TM run on Sc2OsAg in P4/mmm finished: theoretical VBM–CBM gap = 0.0 eV